Computed values

Formula; Functional; ETS − EIS, with the reactants adsorbed separately as the initial state [eV]
reaction H₂* + F* → HF* + H* on Al/Rh-terminated RhAl(110); RPBE//rev-vdW-DF2; 0.64